First-principles data

In7P4As3 (space group R3m, #160), ordering with R3m symmetry, 14% of pairs unlike by SevenNet-l3i5 (machine-learned potential) => configurational energy relative to the ordered R3m structure containing 29% unlike pairs 3.913 meV per atom
Ni5Co2Pt4 (space group Cm, #8) by DFT (PBEsol) => cell volume per atom 12.3 Å³/atom